tetragonal Sc3Ir2Sn (P4/mmm, tetragonal) | v2-sregTM | density of states within about 0.4 eV of the Fermi level: 0.430 states/eV per atom
MgRh4Ge6 (I-42m) | PBEsol | density of states within about 0.4 eV of the Fermi level: 0.235 states/eV per atom
La2AlSi (Pmc21), Ge substituting for Si, 1 in 8 | HSE06 | density of states within about 0.4 eV of the Fermi level: 0.711 states/eV per atom
monoclinic ScCu5Ga7 (Cm, monoclinic) | SG4 | density of states within about 0.4 eV of the Fermi level: 0.266 states/eV per atom
trigonal NbMo3Se6Te2 (P3m1, trigonal) | optB88-vdW | density of states within about 0.4 eV of the Fermi level: 0.262 states/eV per atom
monoclinic Hf6ZrNbN8 (Cm, monoclinic), neutral vacancy on the N sublattice (V_N) (site 7 of 8), 48-atom cell | PBEsol | density of states within about 0.4 eV of the Fermi level: 0.320 states/eV per atom
AgCu6 (R-3), Pt substituting for Ag, 1 in 4 | WC | density of states within about 0.4 eV of the Fermi level: 0.306 states/eV per atom
monoclinic Ba2AgIn2 (C2/m, monoclinic) | HSE06 | density of states within about 0.4 eV of the Fermi level: 0.462 states/eV per atom
tetragonal Sr2CoMoO6 (I4/m, tetragonal) | PBEsol (remark: not the ground state) | density of states within about 0.4 eV of the Fermi level: 0.336 states/eV per atom | spin polarisation near the Fermi level: -72.38 % | largest spin moment on one atom: 2.578 μB
Cu3Au-type Ni3In, Ni-site Mn (Mn_Ni), 8.33% Mn | PBEsol | density of states within about 0.4 eV of the Fermi level: 1.034 states/eV per atom | spin polarisation near the Fermi level: -11.89 % | net spin moment of the cell: 5.436 μB | largest spin moment on one atom: 3.388 μB
orthorhombic Ta13W3 (Amm2, orthorhombic), neutral vacancy on the W sublattice (V_W) (next to 7 Ta and 1 W), 32-atom cell | HSE06 | density of states within about 0.4 eV of the Fermi level: 0.923 states/eV per atom
Mg5GaSn (P4/mmm), Zn substituting for Ga, 1 in 8 | r²SCAN (remark: doubtful) | density of states within about 0.4 eV of the Fermi level: 0.250 states/eV per atom
tetragonal Sr2Pd4ZnSi3 (P-4m2, tetragonal) | TM | density of states within about 0.4 eV of the Fermi level: 0.524 states/eV per atom
tetragonal NpAs2 (P4/nmm, tetragonal), neutral vacancy on the As sublattice (V_As) (8-fold site), 24-atom cell | HSE06 | density of states within about 0.4 eV of the Fermi level: 0.294 states/eV per atom | spin polarisation near the Fermi level: 14.33 % | net spin moment of the cell: 24.38 μB | largest spin moment on one atom: 2.974 μB
triclinic WVS2Se2 (P1, triclinic), neutral vacancy on the vanadium sublattice (v_V) (next to 1 S and 5 Se), 24-atom cell | r²SCAN+SOC | density of states within about 0.4 eV of the Fermi level: 0.357 states/eV per atom
orthorhombic Hf4AuZn3 (Pmm2, orthorhombic) | PBEsol | density of states within about 0.4 eV of the Fermi level: 0.879 states/eV per atom